Computed values

Calculations on Ga3Sr3Ge2SbO14 [#150] (+1.5% biaxial strain in the (0001) plane) with GGA-PBEsol (remark: without LO-TO splitting) yield a highest Γ-point phonon frequency of 791 1/cm. Calculations on Cr4TaTi [#216] (-1% biaxial strain in the (110) plane) with GGA-PBEsol (remark: without LO-TO splitting) yield a highest Γ-point phonon frequency of 437 1/cm. With r²SCAN, we obtain for CsCu2BiCl6 [R-3] (at 1.5 GPa) (remark: without LO-TO splitting) a highest Γ-point phonon frequency of 282 1/cm. Calculations on ZnHgCd2Se4 [#8] (+1.6% biaxial strain in the (001) plane, other dimensions held) with Stillinger-Weber (force field) (remark: without LO-TO splitting) yield a highest Γ-point phonon frequency of 294 1/cm. With r2SCAN+D3(BJ)-ATM, we obtain for Ba3P2S8 [#166] (remark: without LO-TO splitting) a highest Γ-point phonon frequency of 573 1/cm. With r²SCAN, we obtain for K3TeF [Pm-3m] (remark: without LO-TO splitting) a highest Γ-point phonon frequency of 221 1/cm. Calculations on AgF [#194] (-2.4% biaxial strain in the (0001) plane) with GGA-PBEsol (remark: without LO-TO splitting) yield a highest Γ-point phonon frequency of 339 1/cm. With HSE, we obtain for Ga3Al3InP4Sb3 [#8] (-1.5% biaxial strain in the (001) plane) (remark: without LO-TO splitting) a highest Γ-point phonon frequency of 442 1/cm.